DFT results

r²SCAN+rVV10, averaged at 300 K gives Bi<sub>2</sub>HfO<sub>4</sub>S (space group P2<sub>1</sub>/c, no. 14) an avg. m<sub>h</sub>* of 1.27 m0. r²SCAN+rVV10 predicts that CrAlP (space group I4mm, no. 107) has a net magnetization of 0.0 Bohr magnetons per atom. DFT (r2SCAN) predicts that TiMoRe<sub>2</sub> (space group P4/mmm, no. 123) has a principal plasma energy ratio ħω_p,mid/ħω_p,max of 1, a flat-surface solar absorptance of 37 %, a daylight transmittance at a film thickness of 10 nm of 15 %, a plasmonic FOM (−Re ε/Im ε) at 633 nm of 0.00, a reflectance at 633 nm of 61 % and a reflectance contrast between polarisations at 633 nm of 3 points. r²SCAN with independent particles and r²SCANh's gap, at 589 nm predicts that MgWO4 (space group C2/m) (gap: own, wavelength: 589, thickness: 500) has a refractive index n at 589 nm (below the direct band gap) of 2.08 and a refractive-index anisotropy Δn at 589 nm (when below the direct energy gap) of 0.098.